First-principles data

| Crystal | Symmetry | Case | Functional | Result |
|---|---|---|---|---|
| Y$_{3}$InN$_{2}$ | P6$_{3}$/mmc | pressurized to 12 GPa | PET-MAD-S 1.6 (machine-learned potential) | mean atomic volume 17.1 A^3/atom |
| Ba$_{3}$Zn$_{2}$Ge$_{2}$ | Immm | - | HSE06 | compression modulus 32 GPa |